First-principles data

Compound & Symmetry & Functional & Remark & E$_{f}$ [eV/atom] \\
\hline
Sr$_{3}$Ba$_{3}$As$_{2}$PBr$_{3}$ & Cm & DFT (r2SCAN) & - & -1.90 \\
InGaAs2O8 & C2 & DFT (PBEsol) & - & -1.44 \\
PbGeO$_{4}$ & I$\bar{4}$m2 & DFT (PBEsol) & - & -1.14 \\
TiZr$_{4}$HfN$_{6}$ & P4mm & hybrid DFT (HSE06) & doubtful: it includes the strain energy of another functional's geometry & -1.80 \\
Al$_{5}$CuY$_{3}$ & P$\bar{6}$2m & rSCAN & - & -0.56 \\
SrTiPt2In & I-4m2 & DFT (r2SCAN) & - & -0.80 \\
In$_{2}$HgCu$_{2}$Se$_{5}$ & Cm & DFT (LDA) & doubtful: it includes the strain energy of another functional's geometry & -0.35 \\
NbFr$_{2}$OF$_{5}$ & I4mm & DFT (r2SCAN) & - & -3.22 \\
PtMnH$_{6}$ & R$\bar{3}$ & DFT (r2SCAN) & - & -0.03 \\
HfCoCu$_{2}$Se$_{4}$ & I$\bar{4}$2m & DFT (PBEsol) & - & -0.37 \\
CaTlInCl4 & Cm & DFT (LDA) & doubtful: it includes the strain energy of another functional's geometry & -1.63 \\
Ca4MgTe4S & Immm & hybrid DFT (HSE06) & - & -1.72 \\